Calculated properties

When conduction-band electrons in beta-SnS is calculated with r²SCAN with spin–orbit coupling (remark: The undoped crystal's own electrons and holes change the coefficient by 10 μV/K or more up to 10¹⁸ per cm³ at 600 K and up to 10¹⁹ at 900 K, and the second set's often at heavier doping and lower temperature too. Those values, of which some even have their sign reversed, hang on the gap, and on giving electrons and holes the same relaxation time. r2SCAN usually makes a gap too narrow. HSE06 gives these bands a gap of 0.55 eV), the Seebeck coefficient at 900 K (doping 1e+18 per cm³) is 21 μV/K, the Seebeck coefficient at 900 K (doping 1e+19 per cm³) is -200 μV/K and the Seebeck coefficient at 900 K (doping 1e+20 per cm³) is -152 μV/K.

We ran r²SCAN with spin–orbit coupling on hole-type charge carriers in LiBaGe2 (space group Pnma, no. 62) (remark: The undoped crystal's own electrons and holes change the coefficient by 10 μV/K or more up to 10²¹ per cm³ at 300 K, up to 10²¹ at 600 K and up to 10²¹ at 900 K, and the second set's often at heavier doping and lower temperature too. Those values hang on the overlap, and on giving electrons and holes the same relaxation time. r2SCAN can close a real gap. HSE06 gives these bands no gap) and found that its Seebeck coefficient at 900 K (doping 1e+18 per cm³) is 4 μV/K, its Seebeck coefficient at 900 K (doping 1e+19 per cm³) is 4 μV/K, its Seebeck coefficient at 900 K (doping 1e+20 per cm³) is 4 μV/K and its Seebeck coefficient at 900 K (doping 1e+21 per cm³) is 2 μV/K.

We ran PBEsol on CoPt3 (space group Pm-3m) and found that its electron phonon coupling lambda (carriers by spin, minority) is 0.40 and its transport electron phonon coupling (carriers by spin, minority) is 0.47.

We ran r2SCAN on Ti3NiAl2N (space group Fd-3m) and found that its mean phonon frequency (Ti) is 248 cm-1, its mean phonon frequency (Ni) is 200 cm-1, its mean phonon frequency (Al) is 333 cm-1 and its mean phonon frequency (N) is 495 cm-1.

When CsSb2S4 (space group P-1, no. 2) is calculated with r²SCAN with spin–orbit coupling, the undoped Seebeck coefficient with scattering by density of states (900 K) is -612 μV/K.

When Ta4Nb4Ru (space group I4/mmm, no. 139) is calculated with PBEsol with spin–orbit coupling, the highest phonon energy is 29 meV.

We ran r²SCAN and HSE06 on SrRuIrO6 (space group P312, no. 149) and found that its strongest infrared line is 546 cm-1, its strongest infrared line's intensity is 5514 km/mol, its total infrared intensity is 9828 km/mol and its highest polar longitudinal frequency is 687 cm-1.

We ran r²SCAN with spin–orbit coupling on holes in K2Hg3Ge2S8 (space group C2) and found that its highest power factor over relaxation time (300 K) is 3.6 ×10¹⁰ W/(m K² s), its highest power factor over relaxation time (600 K) is 8.7 ×10¹⁰ W/(m K² s) and its highest power factor over relaxation time (900 K) is 14 ×10¹⁰ W/(m K² s).